Calculated properties

tetragonal AuPt$_{9}$Mg$_{2}$ (P4/mmm, #123) was studied in r²SCAN, where its NN Mg–Pt separation equals 2.76 Å, its closest Pt–Pt contact distance equals 2.77 Å and its NN Pt–Au separation equals 2.78 Å. triclinic InPbAg$_{2}$F$_{8}$ (P$\bar{1}$, #2) was studied in r²SCAN, where its NN In–F separation equals 2.10 Å, its NN Ag–F separation equals 2.20 Å and its NN Pb–F separation equals 2.48 Å.